First-principles data

crystal, symmetry, case, method, remark, result
Na2MgSnSe4, "I-4, #82", -, PBEsol, -, hole mass (harmonic mean over directions) 0.549 m_e; elastic constant C11 51.47 GPa; elastic constant C12 22.09 GPa; elastic constant C13 21.70 GPa; elastic constant C33 16.43 GPa
AgBSe2, "I-42d, #122", -, vdW-DF-C09, doubtful, hole mass (harmonic mean over directions) 0.665 m_e
InGa2B2N5, "P1, #1", -, r2SCAN, doubtful, hole mass (harmonic mean over directions) 1.175 m_e
TeAsCl, "P63mc, #186", "two-dimensional (2D) nanosheet, number of layers: 1", LDA, -, hole mass (harmonic mean over directions) 0.872 m_e
Sn2NiF6, "P-3, #147", "two-dimensional (2D) nanosheet, layer count 2", r2SCAN, -, hole mass (harmonic mean over directions) 3.662 m_e; largest spin moment on one atom 1.748 μB
K2HOCl, "P21/m, #11", -, r2SCAN+D3(BJ), doubtful, hole mass (harmonic mean over directions) 3.503 m_e
Al2GaB3N6, "P31m, #157", -, LDA, -, hole mass (harmonic mean over directions) 0.855 m_e
YMoN3, "P21/m, #11", -, r2SCAN, -, hole mass (harmonic mean over directions) 0.750 m_e
BSi2P, "I-42d, #122", -, PBEsol+D3, doubtful: the gap is so narrow that the bands may be inverted, hole mass (harmonic mean over directions) 0.293 m_e
Mg2Sn2GeO8, "C2/m, #12", -, LDA, -, hole mass (harmonic mean over directions) 2.485 m_e
AgCrO3F, "C2/m, #12", "two-dimensional (2D) nanosheet, layer count 2", rVV10, -, hole mass (harmonic mean over directions) 2.463 m_e
ScAl4As3Se3, "Pmm2, #25", -, PBEsol, -, hole mass (harmonic mean over directions) 0.843 m_e; shear modulus (Hill average) 14.65 GPa; Young's modulus (Hill average) 39.40 GPa; highest zone-centre vibration of the computed cell 410.8 cm⁻¹; energy of mixing from Al5As3Se3 and Sc5As3Se3 in the Pmm2 structure 54.66 meV/atom; Poisson's ratio (Hill average) 0.344
ordered In0.2Al0.8P0.4As0.6, "Imm2, #44", -, r2SCAN, -, hole mass (harmonic mean over directions) 0.316 m_e
ordered Al0.5Ga3.5C3, "Pm, #6", -, HLE16, -, hole mass (harmonic mean over directions) 0.462 m_e; median energy of the optical transitions 5.025 eV
ordered CsYS1.5Te0.5, "P3m1, #156", -, r2SCAN+D3(BJ), -, hole mass (harmonic mean over directions) 0.500 m_e
YSI, "Pmmn, #59", -, r2SCAN+D3(BJ), doubtful, hole mass (harmonic mean over directions) 1.007 m_e
MgBrAt, "C2/m, #12", -, r2SCAN+D3(BJ), doubtful, hole mass (harmonic mean over directions) 0.663 m_e
HfTeSe4, "P2/m, #10", -, vdW-DF2, doubtful, hole mass (harmonic mean over directions) 0.270 m_e
MgAg2SnTeSe3, Cm, -, r2SCAN, -, hole mass (harmonic mean over directions) 0.209 m_e; energy of mixing from MgAg2SnTe4 and MgAg2SnSe4 in the I-42m structure 6.141 meV/atom
ordered KAlSe0.5S0.5Te, "C2, #5", -, PBEsol+D3(BJ), doubtful: it relaxed to a cell whose proportions differ from the given one's by over 8%, hole mass (harmonic mean over directions) 0.544 m_e
LaYTa2O8, "C2, #5", -, vdW-DF-cx, -, hole mass (harmonic mean over directions) 2.048 m_e; energy of mixing from YTaO4 and LaTaO4 in the C2/c structure 13.11 meV/atom
PbGeTeO6, "P312, #149", -, N12, -, hole mass (harmonic mean over directions) 0.692 m_e
CrSeI, "P21/m, #11", -, TM, doubtful, hole mass (harmonic mean over directions) 1.331 m_e
Ga2PbBr6, "R3, #146", -, optPBE-vdW, -, hole mass (harmonic mean over directions) 1.258 m_e
Mg2HgSe3, "Cc, #9", -, r2SCAN, doubtful, hole mass (harmonic mean over directions) 0.505 m_e
Rb4CdP2, "R-3m, #166", -, r2SCAN+D3(BJ), -, hole mass (harmonic mean over directions) 2.173 m_e
BaY2O4, "Fd-3m, #227", -, AK13, -, hole mass (harmonic mean over directions) 1.641 m_e
Cd4ZnSe3S2, C2, -, PBEsol+D3(BJ), -, hole mass (harmonic mean over directions) 0.224 m_e
CsPbInBr6, P312, -, PBEsol, doubtful, hole mass (harmonic mean over directions) 6.688 m_e
ordered W0.6Mo0.4SSe, "Cm, #8", -, HSE06+D3(BJ), -, hole mass (harmonic mean over directions) 0.717 m_e
Pb6S5Te, "C2/m, #12", -, HLE16, doubtful, hole mass (harmonic mean over directions) 0.238 m_e
Ca2WO5, "C2, #5", -, LDA, doubtful, hole mass (harmonic mean over directions) 2.294 m_e